Computed values

| Formula | Symmetry | Theory | Bulk modulus K calculated with AFQMC [GPa] | AFQMC atomic volume [Å^3/atom] | AFQMC volume correction [%] |
|---|---|---|---|---|---|
| MgB2O4 (magnesium metaborate) | #15 | AFQMC on the volume (with the RPA's size correction) | 155.4 | 7.81 | -0.1 |